DFT results

Crystal; Case; Method; Alloy formation energy referenced to the corresponding BiSbTe3 and BiSbSe3 sheets [meV atom⁻¹]
Bi2Sb2TeSe5; sheet; GGA-PBE; 20.72